DFT results

Within HSE06+SOC, the In0.375Al0.625N/GaN interface, pseudomorphic on ZnO(0001) is found to have a calculated second layer's gap of 3.04 eV.